{"formula": "Hf(MeCp)2Me(OMe) adsorbed on bare Cu(111)", "case": "molecularly adsorbed at 0.67 per nm²", "xc": "r2SCAN+rVV10", "min. d(H–Cu), adsorbate H to surface Cu [angstrom]": 1.97, "largest Hf-C bond length change upon adsorption [angstrom]": 0.024, "largest C-H bond length change upon adsorption [angstrom]": 0.017}